DFT results

DFT (PBEsol) run on bare silicon (001) surface with a 2×1 reconstruction, band of the Sb-H stretch of SbH2 bonded to Si (the lower in wavenumber of 2 such; one mode per cell) at the reacting site after the step SbH3(g) → SbH2* + H* (at the two atoms of one dimer (bare Si and bare Si)), 2.4 nm² surface cell (remark: not checked against measurements; the product may have lower forms; rough, from few k-points) finished: infrared intensity (per cell, summed over both in-plane directions) = 7.6 km/mol